| Formula | Space group | System | Method | Remark | Result |
|---|---|---|---|---|---|
| gallium nitride | P63mc, #186 | Ga recoil, wurtzite, PKA coordinated by 4 N, 192-atom box at 0 K, initial velocity along [-0.52 1 -0.48 0.13], 41° from the closest bond, line of flight 0.5 Å from the Ga atom 3.2 Å in front, single 46.9 eV event | r2SCAN molecular dynamics | - | potential energy over the perfect crystal's (at 5.93 fs) 3.84 eV; potential energy over the perfect crystal's (at 7.94 fs) 5.77 eV; potential energy over the perfect crystal's (at 12.11 fs) 8.69 eV; potential energy over the perfect crystal's (at 17.77 fs) 18.58 eV; potential energy over the perfect crystal's (at 26.19 fs) 19.93 eV; potential energy over the perfect crystal's (at 39.23 fs) 20.98 eV |
| WS2 | - | recoiling W atom, 2H polytype, bonded to 6 S, 150-atom cell at 0 K, at r2SCAN+rVV10's lattice, kicked about 3° off [-1010], 38° from pointing at a bonded neighbour, on a line that passes 1.5 Å from the S atom 1.9 Å ahead, one trajectory after a recoil of 32.6 eV | PBEsol on r2SCAN geometries | not checked against measurements; may be off, as a trajectory didn't conserve energy well | potential energy over the perfect crystal's (at the trajectory's highest frame) 25.41 eV |
| BN | - | recoiling N atom, hexagonal BN structure, bonded to 3 B, 192-atom cell at 0 K, at r2SCAN+rVV10's lattice, kicked along [0.16 -1 0.84 0.47], 60° from pointing at a bonded neighbour, on a line that passes 1.0 Å from the N atom 4.2 Å ahead, one trajectory after a recoil of 24.8 eV | RPBE on r2SCAN geometries | not checked against measurements | potential energy over the perfect crystal's (at the trajectory's highest frame) 18.47 eV |
| aluminum fluoride | - | F recoil, α-AlF3 structure, PKA bonded to 2 Al, 176-atom cell, T = 0 K, PKA direction [-0.81 -0.19 1 0.1], 79° off the closest bond direction, path passing 0.8 Å from the F atom 3.3 Å downstream, one run with E_PKA = 35.7 eV | r2SCAN molecular dynamics | - | potential energy over the perfect crystal's (at 342.26 fs) 12.26 eV |
| IGZO | - | O recoil, layered, Ga/Zn-ordered structure, axes b < a < c, bonded to 2 Ga and 2 Zn, 182-atom cell at 0 K, kicked about 3° off [-100], 58° from pointing at a bonded neighbour, on a line that passes 0.5 Å from the Ga atom 3.9 Å ahead, one trajectory after a recoil of 24.8 eV | PBEsol on r2SCAN geometries | not checked against measurements; may be off, as a trajectory didn't conserve energy well | potential energy over the perfect crystal's (at the trajectory's highest frame) 17.48 eV |